First-principles data

With MACE-MPA-0 (machine-learned potential), we obtain for monoclinic LaZrCo2SiGe (No. 13) (superlattice with a 2 + 2 repeat) a shear modulus (VRH average) of 58.43 GPa, a Hill-averaged Young's modulus of 148.9 GPa, a Poisson's ratio (Voigt–Reuss–Hill average) of 0.274, a longitudinal sound velocity v_l (polycrystalline) of 5.260 km/s, a polycrystalline shear wave velocity of 2.933 km/s and a Θ_D (elastic) of 369.1 K.
Calculations on cubic Ti6NiPt (No. 200) (superlattice with a 1 + 1 repeat) with EAM (force field) yield a shear modulus (VRH average) of 29.93 GPa, a Hill-averaged Young's modulus of 82.82 GPa, an ω_max(Γ) of the simulation cell of 434.9 cm^-1, a Poisson's ratio (Voigt–Reuss–Hill average) of 0.384, a longitudinal sound velocity v_l (polycrystalline) of 4.855 km/s and a polycrystalline shear wave velocity of 2.109 km/s.
Calculations on trigonal ordered In0.5Ga0.5As (No. 156) (superlattice with a 2 + 2 repeat) with DFT-PBEsol yield a shear modulus (VRH average) of 30.42 GPa, a Hill-averaged Young's modulus of 78.11 GPa, a Poisson's ratio (Voigt–Reuss–Hill average) of 0.284, a calculated Vickers hardness (empirical relation) of 4.593 GPa, a longitudinal sound velocity v_l (polycrystalline) of 4.301 km/s and a polycrystalline shear wave velocity of 2.362 km/s.
With PET-OMat-S (machine-learned potential), we obtain for orthorhombic TiNbPt2Si2 (No. 26) (superlattice with a 1 + 1 repeat) a shear modulus (VRH average) of 87.47 GPa, a Hill-averaged Young's modulus of 229.3 GPa, an ω_max(Γ) of the simulation cell of 427.8 cm^-1, a Poisson's ratio (Voigt–Reuss–Hill average) of 0.311, a longitudinal sound velocity v_l (polycrystalline) of 5.456 km/s and a polycrystalline shear wave velocity of 2.857 km/s.
Calculations on tetragonal LaCoIn2Bi (No. 123) with PET-OMat-S (machine-learned potential) yield a shear modulus (VRH average) of 23.07 GPa, a Hill-averaged Young's modulus of 60.97 GPa, a C11 of 137.1 GPa, a C12 of 19.90 GPa, a C13 of 28.91 GPa and a C33 of 88.94 GPa.
With PET-OMat-S (machine-learned potential), we obtain for Fe3Co (Pmmn) a shear modulus (VRH average) of 104.6 GPa, a Hill-averaged Young's modulus of 258.6 GPa, an ω_max(Γ) of the simulation cell of 285.1 cm^-1, a Poisson's ratio (Voigt–Reuss–Hill average) of 0.236, a longitudinal sound velocity v_l (polycrystalline) of 5.833 km/s and a polycrystalline shear wave velocity of 3.427 km/s.
Calculations on tetragonal Fe2CoPdNi4 (No. 123) (superlattice with a 1 + 1 repeat) with EAM (force field) yield a shear modulus (VRH average) of 57.26 GPa, a Hill-averaged Young's modulus of 152.6 GPa, a C11 of 253.1 GPa, a C12 of 70.55 GPa, a C13 of 134.2 GPa and a C33 of 180.9 GPa.
With SevenNet-0 (machine-learned potential), we obtain for trigonal LiCoIrSi (No. 156) (superlattice with a 3 + 3 repeat) a shear modulus (VRH average) of 53.60 GPa, a Hill-averaged Young's modulus of 147.4 GPa, a Poisson's ratio (Voigt–Reuss–Hill average) of 0.375, a longitudinal sound velocity v_l (polycrystalline) of 5.109 km/s, a polycrystalline shear wave velocity of 2.284 km/s and a Θ_D (elastic) of 339.2 K.
Calculations on monoclinic ordered Ta0.5Nb0.5Pd3 (No. 11) (superlattice with a 2 + 2 repeat) with MACE-MPA-0 (machine-learned potential) yield a shear modulus (VRH average) of 74.70 GPa, a Hill-averaged Young's modulus of 198.2 GPa, a Poisson's ratio (Voigt–Reuss–Hill average) of 0.327, a longitudinal sound velocity v_l (polycrystalline) of 4.895 km/s, a polycrystalline shear wave velocity of 2.483 km/s and a Θ_D (elastic) of 331.4 K.
With MACE-MPA-0 (machine-learned potential), we obtain for tetragonal Ni2AgPb (No. 139) a shear modulus (VRH average) of 21.60 GPa, a Hill-averaged Young's modulus of 60.62 GPa, an ω_max(Γ) of the simulation cell of 163.4 cm^-1 and a Poisson's ratio (Voigt–Reuss–Hill average) of 0.404.
With PET-MAD-S 1.6 (machine-learned potential), we obtain for orthorhombic Ba2LiCuAs2 (No. 38) (superlattice with a 2 + 2 repeat) a shear modulus (VRH average) of 17.76 GPa, a Hill-averaged Young's modulus of 45.54 GPa, a Poisson's ratio (Voigt–Reuss–Hill average) of 0.282, a longitudinal sound velocity v_l (polycrystalline) of 3.592 km/s, a polycrystalline shear wave velocity of 1.979 km/s and a Θ_D (elastic) of 210.8 K.
Calculations on orthorhombic Pt10SnPb (No. 51) (superlattice with a 2 + 2 repeat) with PET-OMat-S (machine-learned potential) yield a shear modulus (VRH average) of 27.02 GPa, a Hill-averaged Young's modulus of 77.49 GPa, a Poisson's ratio (Voigt–Reuss–Hill average) of 0.434, a longitudinal sound velocity v_l (polycrystalline) of 3.492 km/s, a polycrystalline shear wave velocity of 1.194 km/s and a Θ_D (elastic) of 158.4 K.
Calculations on CoNiCuSn (Pm) (2 + 2 superlattice) with PET-OMat-S (machine-learned potential) yield a shear modulus (VRH average) of 57.80 GPa, a Hill-averaged Young's modulus of 153.1 GPa, a Poisson's ratio (Voigt–Reuss–Hill average) of 0.325, a longitudinal sound velocity v_l (polycrystalline) of 4.870 km/s, a polycrystalline shear wave velocity of 2.483 km/s and a Θ_D (elastic) of 349.8 K.
With PET-OMat-S (machine-learned potential), we obtain for InGa3PNAs2 (Pmm2) (1 + 1 superlattice) a shear modulus (VRH average) of 28.16 GPa, a Hill-averaged Young's modulus of 74.78 GPa, an ω_max(Γ) of the simulation cell of 413.3 cm^-1, a Poisson's ratio (Voigt–Reuss–Hill average) of 0.328, a calculated Vickers hardness (empirical relation) of 4.252 GPa and a longitudinal sound velocity v_l (polycrystalline) of 4.605 km/s.
With hybrid DFT (HSE06), we obtain for orthorhombic AgGaSeS (No. 25) (superlattice with a 1 + 1 repeat) a shear modulus (VRH average) of 21.59 GPa, a Hill-averaged Young's modulus of 57.83 GPa, a Poisson's ratio (Voigt–Reuss–Hill average) of 0.340, a longitudinal sound velocity v_l (polycrystalline) of 4.159 km/s, a polycrystalline shear wave velocity of 2.050 km/s and a Θ_D (elastic) of 239.8 K.
Calculations on tetragonal ordered Os4Al0.5Ga0.5 (No. 85) (superlattice with a 2 + 2 repeat) with PET-MAD-S 1.6 (machine-learned potential) yield a shear modulus (VRH average) of 159.3 GPa, a Hill-averaged Young's modulus of 410.1 GPa, a Poisson's ratio (Voigt–Reuss–Hill average) of 0.287, a longitudinal sound velocity v_l (polycrystalline) of 5.275 km/s, a polycrystalline shear wave velocity of 2.884 km/s and a Θ_D (elastic) of 397.0 K.